First-principles data

Within HSE, La3LuO6 [R-3] is found to have a calculated widest band gap in the vicinity of the Fermi level of 5.332 eV and a calculated gap between the highest occupied and lowest unoccupied levels of 5.332 eV.
The point defect Ca_Ba in orthorhombic BaO3Sr2 [Immm] (20% Ca doping) was studied in WC, where its calculated widest band gap in the vicinity of the Fermi level equals 2.631 eV and its calculated gap between the highest occupied and lowest unoccupied levels equals 2.631 eV.
Within HSE, the point defect Fe_Ru in rhombohedral NaO6RuSr3 [R-3c] (sublattice concentration 1/4) (remark: not the ground state) is found to have a calculated widest band gap in the vicinity of the Fermi level of 2.614 eV, a calculated gap between the highest occupied and lowest unoccupied levels of 2.614 eV, a total magnetic moment per cell of 12 μ_B and a maximum atom-resolved spin moment of 2.901 μ_B.
tetragonal HISTl2 [P4mm] was studied in HSE, where its calculated widest band gap in the vicinity of the Fermi level equals 2.013 eV and its calculated gap between the highest occupied and lowest unoccupied levels equals 2.013 eV.
Within HSE, rhombohedral S7SeSn3Ti [R3m] is found to have a calculated widest band gap in the vicinity of the Fermi level of 1.217 eV and a calculated gap between the highest occupied and lowest unoccupied levels of 1.217 eV.
CuPN2 [I-42d] was studied in HSE, where its calculated widest band gap in the vicinity of the Fermi level equals 3.334 eV and its calculated gap between the highest occupied and lowest unoccupied levels equals 3.334 eV.
Within HISS, Br substituting for I in FrICl2 [R-3m] (1 in 8) is found to have a calculated widest band gap in the vicinity of the Fermi level of 4.069 eV and a calculated gap between the highest occupied and lowest unoccupied levels of 4.069 eV.
MgZn4S3Te2 [Cm] was studied in HSE, where its calculated widest band gap in the vicinity of the Fermi level equals 1.294 eV and its calculated gap between the highest occupied and lowest unoccupied levels equals 1.294 eV.
Within MGGAC, a neutral Sb-on-Sr antisite in SrSb2Se4 [Fdd2] (28-atom cell) is found to have a calculated widest band gap in the vicinity of the Fermi level of 1.233 eV and a calculated gap between the highest occupied and lowest unoccupied levels of 0.000 eV.
Within DD-RSH-CAM, Sn substituting for Ge in chalcopyrite CdGeP2 [I-42d] (1 in 8) is found to have a calculated widest band gap in the vicinity of the Fermi level of 1.442 eV and a calculated gap between the highest occupied and lowest unoccupied levels of 1.442 eV. Measurements on undoped CdGeP2 (chalcopyrite, I-42d) find a band gap of 1.72 eV.
Within optB88-vdW, tetragonal HfO3Sr is found to have a calculated widest band gap in the vicinity of the Fermi level of 4.240 eV and a calculated gap between the highest occupied and lowest unoccupied levels of 4.240 eV. In the lab, HfO3Sr (cubic perovskite, Pm-3m) shows a band gap of 6.1 eV.
The point defect Re_Zn in stannite Cu2GeS4Zn (sublattice concentration 1/5) was studied in r2SCAN+D3(BJ)-ATM (remark: doubtful: the moment doesn't fit the electron count, so bands are partly filled on this k-mesh), where its calculated widest band gap in the vicinity of the Fermi level equals 0.538 eV and its calculated gap between the highest occupied and lowest unoccupied levels equals 0.000 eV. In experiments on undoped Cu2GeS4Zn (stannite, I-42m), the band gap is 2.25 eV (300 K, direct).